DFT results

According to PBEsol, ZrCu2Ga (Fm-3m) has an energy of formation of -0.3 eV per atom.
At the LDA level, HfTaSi2O7 (C2) (remark: doubtful: it includes the strain energy of another functional's geometry) shows an energy of formation of -3.0 eV per atom.
According to LDA, V2Ga3 (C2/m) (remark: doubtful: it includes the strain energy of another functional's geometry) has an energy of formation of -0.2 eV per atom.
According to HSE06, SrLuCuSe3 (Cmcm) has an energy of formation of -1.7 eV per atom.
According to r2SCAN, Ba2Li (I4/mcm) has an energy of formation of 0.0 eV per atom.
At the r2SCAN+D3(BJ) level, Hf4O2AsTe (P-6m2) shows an energy of formation of -1.5 eV per atom.
At the HSE06 level, BaHfAu2Ga2 (P-6m2) (remark: doubtful: it includes the strain energy of another functional's geometry) shows an energy of formation of -0.6 eV per atom.
According to r2SCAN, RbLi2Sb (Amm2) has an energy of formation of -0.7 eV per atom.